Computed values

| compound | symmetry | case | functional | remark | result |
|---|---|---|---|---|---|
| SrRu₂GeAs | I4mm, no. 107 | neutral V(Sr), 25-site supercell | DFT (PBEsol) | - | electronic density of states near the Fermi level (within about 0.4 eV) 0.547 states/eV per atom |
| Sr₂Mg₄InGe₃ | P4̄m2, no. 115 | neutral Ge(Mg) (site 2 of 3), 30-site supercell | r²SCAN+D3(BJ) | - | electronic density of states near the Fermi level (within about 0.4 eV) 0.213 states/eV per atom |
| Y3AlN | Cmcm | (110) surface, 6.8 Å film | DFT-LDA | - | electronic density of states near the Fermi level (within about 0.4 eV) 0.884 states/eV per atom |
| Sc₄CN | P2/m, no. 10 | neutral Nᵢ, 24-site supercell | vdW-DF2 | - | electronic density of states near the Fermi level (within about 0.4 eV) 0.775 states/eV per atom |
| Sc₂S | P6₃mc, no. 186 | Cl(S), 1 out of 8 | WC | doubtful: the average over energy may be far from the value at the Fermi level itself, and can even change the other way | electronic density of states near the Fermi level (within about 0.4 eV) 0.988 states/eV per atom |
| Ba₅V₅O₁₄ | P3̄m1, no. 164 | As(O) (2-fold site), 1 out of 14 | r2SCAN meta-GGA | doubtful: the run may have ended in a false, metastable or unconverged electronic or spin state | electronic density of states near the Fermi level (within about 0.4 eV) 0.228 states/eV per atom; spin polarization near the Fermi level 97.58 % |
| Hf₂Cr₃Si | P6₃/mmc, no. 194 | - | r2SCAN meta-GGA | - | electronic density of states near the Fermi level (within about 0.4 eV) 0.874 states/eV per atom |
| Rh5GaS8 | F222 | - | DFT (PBEsol) | - | electronic density of states near the Fermi level (within about 0.4 eV) 0.409 states/eV per atom |